{"formula": "a-SiCN:H (39 at.% H, Si36N22C28H54)", "case": "reaction Si-CH3 + H2 → Si-H + CH4 of one molecule with one Si-CH3 bond, for cleavage of one typical Si–C bond of length 1.88 Å, Si center bound to 4 C, departing C bound to 3 H and 1 Si, angles at C of 107°, 113° and 115° to the bond", "xc": "transition-state theory on r2SCAN+rVV10", "remark": "not checked against measurements; the glass is a bond-switching model; other bonds change too; no tunnelling or back reaction", "decadic logarithm of the kinetic prefactor in s⁻¹ with the zero-point vibrational term at 900 °C": 9.2}
{"formula": "B/P co-doped amorphous silica (3 B and 2 P per 14 Si, Si28B6P4O75 supercell)", "case": "reaction Si-O + H2 → Si-H + H-O of one molecule with one Si-O bond, one 1.62 Å bond screened for low product energy, nearest neighbours 4 O for the attacked Si and 1 B plus 1 Si for the leaving O, whose bond angle is 121°", "xc": "transition-state theory on r2SCAN+rVV10", "remark": "not checked against measurements; the glass is a bond-switching model; other bonds change too; no tunnelling or back reaction", "decadic logarithm of the kinetic prefactor in s⁻¹ with the zero-point vibrational term at 25 °C": 9.9, "log10 of the first-order rate constant in s⁻¹ at 400 °C for a molecule adjacent to the bond": -6.8, "decadic logarithm of the kinetic prefactor in s⁻¹ with the zero-point vibrational term at 400 °C": 9.8, "log10 of the first-order rate constant in s⁻¹ at 900 °C for a molecule adjacent to the bond": 0.1, "decadic logarithm of the kinetic prefactor in s⁻¹ with the zero-point vibrational term at 900 °C": 9.7}
{"formula": "P-doped silica glass (PSG, atomic P/Si = 1/8, Si32P4O74 supercell)", "case": "reaction Si-O + NH3 → Si-NH2 + H-O of one molecule with one Si-O bond, scission of a representative 1.61 Å bond, with 4 O around the attacked silicon and 2 Si subtending 156° at the leaving oxygen", "xc": "transition-state theory on r2SCAN+rVV10", "remark": "not checked against measurements; the glass is a bond-switching model; rough, as the saddle's unstable mode wasn't resolved; the attacked bond doesn't fully break; a higher saddle may lie on the way; no tunnelling or back reaction", "decadic logarithm of the kinetic prefactor in s⁻¹ with the zero-point vibrational term at 25 °C": 12.6, "log10 of the first-order rate constant in s⁻¹ at 400 °C for a molecule adjacent to the bond": -5.1, "log₁₀ k_eff (effective rate per bond in s⁻¹, equilibrium with 1 bar gas, 400 °C)": -11.3, "decadic logarithm of the kinetic prefactor in s⁻¹ with the zero-point vibrational term at 400 °C": 11.9, "log10 of the first-order rate constant in s⁻¹ at 900 °C for a molecule adjacent to the bond": 1.9, "log₁₀ k_eff (effective rate per bond in s⁻¹, equilibrium with 1 bar gas, 900 °C)": -4.5}
{"formula": "a-SiCN:H (21 at.% H, Si46N32C26H28)", "case": "reaction Si-C + HF → Si-F + H-C of one molecule with one Si-C bond, local geometry of one 1.96 Å bond selected for an energetically low transition state: target Si linked to 1 N and 3 C, outgoing C to 4 Si with back bonds at 85°, 110° and 132° to the reacting bond", "xc": "transition-state theory on r2SCAN+rVV10", "remark": "not checked against measurements; the glass is a bond-switching model; no tunnelling or back reaction", "decadic logarithm of the kinetic prefactor in s⁻¹ with the zero-point vibrational term at 25 °C": 14.0, "decadic logarithm of the kinetic prefactor in s⁻¹ with the zero-point vibrational term at 400 °C": 13.3, "decadic logarithm of the kinetic prefactor in s⁻¹ with the zero-point vibrational term at 900 °C": 13.1}
{"formula": "methylated silica glass (SiCOH) with three Si atoms for every two methyl groups (simulation cell Si27C18O45H54)", "case": "reaction Si-O + NH3 → Si-NH2 + H-O of one molecule with one Si-O bond, one typical bond, r = 1.63 Å, θ(Si–O–Si) = 148°, nearest neighbors of attacked Si: 3 O and 1 C, of leaving O: 2 Si", "xc": "transition-state theory on r2SCAN+rVV10", "remark": "not checked against measurements; the glass is a bond-switching model; rough, as the saddle's unstable mode wasn't resolved; no tunnelling or back reaction", "decadic logarithm of the kinetic prefactor in s⁻¹ with the zero-point vibrational term at 900 °C": 11.3}
{"formula": "amorphous carbon-doped silicon oxide (SiCOH) with a methyl/Si molar ratio of one third (represented by Si30C10O55H30)", "case": "reaction Si-O + H2O → Si-OH + H-O of one molecule with one Si-O bond, scission of a representative 1.6 Å bond, with 4 O around the attacked silicon and 2 Si subtending 164° at the leaving oxygen", "xc": "transition-state theory on r2SCAN+rVV10", "remark": "not checked against measurements; the glass is a bond-switching model; a higher saddle may lie on the way; no tunnelling or back reaction", "decadic logarithm of the kinetic prefactor in s⁻¹ with the zero-point vibrational term at 900 °C": 11.6}
{"formula": "amorphous SiO2", "case": "reaction Si-O + H2O → Si-OH + H-O of one molecule with one Si-O bond, at one 1.63 Å bond picked as typical, with the attacked Si bonded to 4 O, and the leaving O to 2 Si at an angle of 126° to the bond", "xc": "transition-state theory on r2SCAN+rVV10", "remark": "not checked against measurements; a learned potential made the glass; no tunnelling or back reaction", "decadic logarithm of the kinetic prefactor in s⁻¹ with the zero-point vibrational term at 900 °C": 12.3}
{"formula": "organosilicate glass (SiCOH) with one methyl group to each Si (modelled as Si22C22O33H66)", "case": "reaction Si-CH3 + H2O → Si-OH + CH4 of one molecule with one Si-CH3 bond, at one 1.83 Å bond picked for a low product, with the attacked Si bonded to 3 O and 1 C, and the leaving C to 3 H and 1 Si at angles of 108°, 111° and 113° to the bond", "xc": "transition-state theory on r2SCAN+rVV10", "remark": "not checked against measurements; the glass is a bond-switching model; no tunnelling or back reaction", "decadic logarithm of the kinetic prefactor in s⁻¹ with the zero-point vibrational term at 900 °C": 13.2}